First-principles data

At the GGA-PBEsol level, a (100)-oriented surface of NiPtLaSi2 (I4mm, tetragonal) (8.3 Å film) shows a work function of 4.17 eV.